Simulation summary

clean GaAs(110) surface, C atom (in C6H14N; bonded to H, N and 2 C; one of 2 alike) of the adsorbed product of the step SiH3(NiPr2) → SiH3* + NiPr2*, coverage 0.74 per nm²
functional: HSE06 ΔSCF on r2SCAN+rVV10 geometries
remark: its lab check passed, but had no case like this; the product may have lower forms
core-level C 1s binding energy (from the vacuum level of the adsorbate-free surface, calibrated to one measured line): 289.78 eV

clean m-ZrO2(001), C atom (in C2H5S; bonded to 3 H and C) of reacted EtSH (split into C2H5S (on Zr) and H (on O)), coverage 0.93 per nm²
functional: HSE06 ΔSCF on r2SCAN+rVV10 geometries
remark: its lab check passed, but had no case like this; the surface is metastable, as it has a lower form; other products may be lower
core-level C 1s binding energy (from the vacuum level of the adsorbate-free surface, calibrated to one measured line): 289.96 eV

amorphous SiO2 with 4.1 F atoms/nm², C atom (bonded to 2 H, N and C; C-N 1.46 Å, C-C 1.52 Å; one of 7 alike) of intact adsorbed Hf(NEt2)4, coverage 0.69 per nm²
functional: PBEsol ΔSCF on r2SCAN+rVV10 geometries
remark: its lab check passed, but had no case like this; one small patch, and a learned potential made the glass; the surface is metastable, as it has a lower form
core-level C 1s binding energy (from the vacuum level of the adsorbate-free surface, calibrated to one measured line): 291.13 eV

unterminated 4H-SiC(11-20) surface, surface C atom (bonded to 3 Si, and to C of the adsorbate; 0.1 Å above the adsorbate-free surface's top heavy atom) beside intact adsorbed acetylacetone (enol), coverage 0.93 per nm²
functional: HSE06 ΔSCF on r2SCAN+rVV10 geometries
remark: at best metastable, as a reacted form is lower
core-level C 1s binding energy (from the vacuum level of the adsorbate-free surface, calibrated to one measured line): 289.03 eV
core-level C 1s binding-energy shift (relative to the substrate's own line): 1.13 eV

clean (110) surface of molybdenum, C atom (bonded to 3 H and O; one of 3 alike) of intact adsorbed SiPh(OMe)3, coverage 0.65 per nm²
functional: r2SCAN ΔSCF on r2SCAN+rVV10 geometries
remark: its lab check passed, but had no case like this
core-level C 1s binding energy (from the Fermi level, calibrated to one measured line): 286.73 eV

hydroxylated α-Al2O3 (0001) facet with bridge-bonded OH at a surface concentration of 15.3/nm², C atom (in a molecule with no bond to the surface; bonded to O and Co; one of 2 alike) of intact adsorbed CoCp(CO)2, coverage 0.73 per nm²
functional: r2SCAN ΔSCF on r2SCAN+rVV10 geometries
remark: its lab check passed, but had no case like this; less sure, as electrons probably drifted into a level that the hole pulls down
core-level C 1s binding energy (from the vacuum level of the adsorbate-free surface, calibrated to one measured line): 292.13 eV

clean m-HfO2(001), C atom (bonded to 3 H and C; one of 3 alike) of intact adsorbed GaEt3, coverage 0.95 per nm²
functional: r2SCAN ΔSCF on r2SCAN+rVV10 geometries
remark: its lab check passed, but had no case like this; the surface is metastable, as it has a lower form
core-level C 1s binding energy (from the vacuum level of the adsorbate-free surface, calibrated to one measured line): 289.80 eV

β-Si3N4(0001) slab terminated by 6.0 NH2 and 6.0 NH per square nanometer of surface, C atom (in a molecule with no bond to the surface; bonded to H, 2 C and Hf; one of 5 alike) of intact adsorbed HfCp(NMe2)3, coverage 0.67 per nm²
functional: r2SCAN ΔSCF on r2SCAN+rVV10 geometries
remark: its lab check passed, but had no case like this
core-level C 1s binding energy (from the vacuum level of the adsorbate-free surface, calibrated to one measured line): 289.15 eV

clean anatase TiO2(101) surface, C atom (bonded to H, N and 2 C; one of 2 alike) of intact adsorbed SiH3(NiPr2), coverage 0.86 per nm²
functional: r2SCAN ΔSCF on r2SCAN+rVV10 geometries
remark: its lab check passed, but had no case like this
core-level C 1s binding energy (from the vacuum level of the adsorbate-free surface, calibrated to one measured line): 291.09 eV

Pt(111) with a quarter monolayer of O adsorbed at fcc hollows in a (2×2) pattern, C atom (in C8H10O2Ru; bonded to 3 C and Ru; one of 2 alike) of the adsorbed product of the step Ru(dmbd)(CO)3 → Ru(dmbd)(CO)2* + CO* (dmbd = 2,3-dimethylbutadiene), coverage 0.94 per nm²
functional: r2SCAN ΔSCF on r2SCAN+rVV10 geometries
remark: its lab check passed, but had no case like this; the program warned about the relaxation's electronic state; the product may have lower forms
core-level C 1s binding energy (from the Fermi level, calibrated to one measured line): 284.71 eV

clean Cu2O(111) surface, C atom (in C6H16NSi; bonded to 3 H and C; one of 4 alike) of reacted SiH3(NiPr2) (split into C6H16NSi (on Cu and O) and H (on Cu)), coverage 0.81 per nm²
functional: r2SCAN ΔSCF on r2SCAN+rVV10 geometries
remark: its lab check passed, but had no case like this; another termination may be more stable; the surface is metastable, as it has a lower form; includes a rearrangement of the slab; other products may be lower
core-level C 1s binding energy (from the vacuum level of the adsorbate-free surface, calibrated to one measured line): 290.09 eV

hydroxylated wurtzite ZnO(0001) surface with 5.6 OH per nm² in bridge sites, C atom (in C2H3O2; bonded to 3 H and C) of the adsorbed product of the step OH* + AcOH → OAc* + H2O, coverage 0.92 per nm²
functional: PBEsol ΔSCF on r2SCAN+rVV10 geometries
remark: the slab has an unscreened polarization field; the slab's own field lowers the top's lines by roughly 0.2 eV against the substrate's; the product may have lower forms
core-level C 1s binding energy (from the vacuum level of the adsorbate-free surface, calibrated to one measured line): 288.76 eV

clean Si(100)-p(2×2) surface with asymmetric dimers, C atom (bonded to 2 H, N and C; one of 4 alike) of intact adsorbed SiH2(NEt2)2, coverage 0.42 per nm²
functional: PBEsol ΔSCF on r2SCAN+rVV10 geometries
remark: its lab check passed, but had no case like this; partly dissociated, with a bond stretched by over 18%; at best metastable, as a reacted form is lower
core-level C 1s binding energy (from the vacuum level of the adsorbate-free surface, calibrated to one measured line): 290.52 eV

bixbyite Y2O3(111) fluorinated to 3.1 bridge-bonded F atoms nm⁻², C atom (in C5HF6O2; bonded to O and 2 C; one of 2 alike) of reacted hexafluoroacetylacetone (enol) (split into C5HF6O2 (on Y) and H (on O)), coverage 0.52 per nm²
functional: HSE06 ΔSCF on r2SCAN+rVV10 geometries
remark: its lab check passed, but had no case like this; other products may be lower; less sure, as electrons probably drifted into a level that the hole pulls down
core-level C 1s binding energy (from the vacuum level of the adsorbate-free surface, calibrated to one measured line): 292.79 eV

hydroxylated β-Ga2O3(010), with 5.8 terminal OH and 5.8 bridging OH per nm², C atom (in C2F3O2; bonded to 3 F and C) of the adsorbed product of the step OH* + CF3COOH → O2CCF3* + H2O, coverage 0.73 per nm²
functional: r2SCAN ΔSCF on r2SCAN+rVV10 geometries
remark: its lab check passed, but had no case like this; the product may have lower forms
core-level C 1s binding energy (from the vacuum level of the adsorbate-free surface, calibrated to one measured line): 297.72 eV

clean C54-TiSi2(001), C atom (bonded to 3 H and N; C-N 1.43 Å) of intact adsorbed W(NtBu)2(NMe2)2, coverage 0.64 per nm²
functional: RPBE ΔSCF on r2SCAN+rVV10 geometries
remark: its lab check passed, but had no case like this; the thin slab distorts; the surface is metastable, as it has a lower form; partly dissociated, with a bond stretched by over 18%; a bond of the surface opens
core-level C 1s binding energy (from the Fermi level, calibrated to one measured line): 285.52 eV

bare Co(0001), C atom (in C6H18N3Ti; bonded to 3 H and N; one of 6 alike) of the adsorbed product of the step Ti(NMe2)4 → Ti(NMe2)3* + NMe2*, coverage 1.19 per nm²
functional: r2SCAN ΔSCF on r2SCAN+rVV10 geometries
remark: its lab check passed, but had no case like this; the product may have lower forms; the hole is probably overscreened in this small cell; a charge-transfer final state, so the main line may lie higher
core-level C 1s binding energy (from the Fermi level, calibrated to one measured line): 286.06 eV

clean (111) surface of copper, C atom (bonded to O and Co; one of 2 alike) of intact adsorbed Co2(CO)8, coverage 1.14 per nm²
functional: RPBE ΔSCF on r2SCAN+rVV10 geometries
remark: its lab check passed, but had no case like this; at best metastable, as a reacted form is lower; a charge-transfer final state, so the main line may lie higher
core-level C 1s binding energy (from the Fermi level, calibrated to one measured line): 286.45 eV

zb-ZnS(110) with one H2S per outermost Zn, 1/3 dissociated into SH + H, C atom (in C6H7N; bonded to H and 2 C; one of 5 alike) of reacted aniline (bonded to the surface, from which H2S came loose), coverage 0.82 per nm²
functional: PBEsol ΔSCF on r2SCAN+rVV10 geometries
remark: its lab check passed, but had no case like this; the surface is metastable, as it has a lower form; other products may be lower
core-level C 1s binding energy (from the vacuum level of the adsorbate-free surface, calibrated to one measured line): 289.42 eV

bare Ni(111), C atom (in C2H5Zn; bonded to 2 H, C and Zn) of the adsorbed product of the step ZnEt2 → ZnEt* + Et*, coverage 1.20 per nm²
functional: PBEsol ΔSCF on r2SCAN+rVV10 geometries
remark: its lab check passed, but had no case like this; the product may have lower forms
core-level C 1s binding energy (from the Fermi level, calibrated to one measured line): 283.21 eV

bare RuAl(110), C atom (bonded to O and Co, and to Ru of the surface; one of 2 alike) of intact adsorbed dicobalt hexacarbonyl tert-butylacetylene, coverage 1.00 per nm²
functional: PBEsol ΔSCF on r2SCAN+rVV10 geometries
remark: its lab check passed, but had no case like this; partly dissociated, with a bond stretched by over 18%; at best metastable, as a reacted form is lower
core-level C 1s binding energy (from the Fermi level, calibrated to one measured line): 285.39 eV

Si0.5Ge0.5(100)-2×1 with 1 ML of Cl (one on every dimer atom), C atom (in CH3; bonded to 3 H, and to Si of the surface) of reacted AlMe3 (split into C2H6AlCl (with Cl from the slab, on Cl) and CH3 (on Si)), coverage 0.82 per nm²
functional: PBEsol ΔSCF on r2SCAN+rVV10 geometries
remark: its lab check passed, but had no case like this; one random arrangement of the alloy; other products may be lower
core-level C 1s binding energy (from the vacuum level of the adsorbate-free surface, calibrated to one measured line): 289.16 eV

clean (110) surface of tungsten, C atom (in C2H4; bonded to 2 H and C, and to 2 W of the surface) of the adsorbed product of the step Et* → CH2=CH2* + H* (earlier: Et is adsorbed alone), coverage 0.88 per nm²
functional: PBEsol ΔSCF on r2SCAN+rVV10 geometries
remark: its lab check passed, but had no case like this; the product may have lower forms
core-level C 1s binding energy (from the Fermi level, calibrated to one measured line): 284.29 eV

hydroxylated bixbyite In2O3(111), with 3.4 bridging OH per nm², C atom (in C2H6InO; bonded to 3 H and In) of the adsorbed product of the step O-InMe2* + H2O2 → O-InMe(OMe)* + H2O (earlier: InMe3 binds at O-H and loses Me as CH4), coverage 0.56 per nm²
functional: HSE06 ΔSCF on r2SCAN+rVV10 geometries
remark: its lab check passed, but had no case like this; the product may have lower forms
core-level C 1s binding energy (from the vacuum level of the adsorbate-free surface, calibrated to one measured line): 288.79 eV